DFT results

| Formula | Symmetry | System | Theory | Remark | Result |
|---|---|---|---|---|---|
| LaInN<sub>2</sub> (lanthanum indium nitride) | P4/mmm | - | r²SCAN+rVV10 | - | electronic DOS in a window of about ±0.2 eV centered on the Fermi energy 0.263 states/eV per atom; average Fermi velocity 2.815 10⁵ m/s |
| CdSiBi<sub>2</sub> | P3m1 | - | r2SCAN meta-GGA | doubtful | electronic DOS in a window of about ±0.2 eV centered on the Fermi energy 0.407 states/eV per atom |
| Cu3PSb | P-6m2 | on the lattice of Cu3PAs | PBE+D3 | - | electronic DOS in a window of about ±0.2 eV centered on the Fermi energy 0.657 states/eV per atom |
| Nb<sub>3</sub>Ta<sub>2</sub>CN<sub>4</sub> | Cm | - | DFT (PBEsol) | - | electronic DOS in a window of about ±0.2 eV centered on the Fermi energy 0.321 states/eV per atom |